DFT results

Formula & Space group & Case & Theory & Result \\
\hline
Pd5Ni & P-62m & - & DFT-LDA & N(E) within ~0.2 eV of EF 2.082 states/eV per atom; spin polarization ratio near the Fermi energy -43.31 %; maximum local spin moment 0.843 μ_B \\
Ti4MoN5 & I4/mmm & - & SCAN+rVV10 & N(E) within ~0.2 eV of EF 0.423 states/eV per atom \\
Ni3AuC & Pm-3m & same cell size and shape as Ni3AuO & r²SCAN & N(E) within ~0.2 eV of EF 0.652 states/eV per atom; spin polarization ratio near the Fermi energy 15.32 %; G_VRH 67.11 GPa; Young's modulus (Voigt–Reuss–Hill average) 181.4 GPa; C11 326.8 GPa; C12 142.5 GPa \\
PtGe4S3Te2 & I4mm & - & DFT-LDA & N(E) within ~0.2 eV of EF 0.351 states/eV per atom \\